Calculations on Co on the Al sublattice at the Σ5 (210)[001] symmetric tilt GB of Cu3Au-type Al₃Sc (on an Al site at a distance of 2.9 Å from the grain boundary plane, 1 solute atom per 1.12 nm² of boundary) with r2SCAN (remark: not checked against measurements) yield a segregation energy E_seg (zero: solute substituting in bulk Al₃Sc, negative: bound) of -0.19 eV.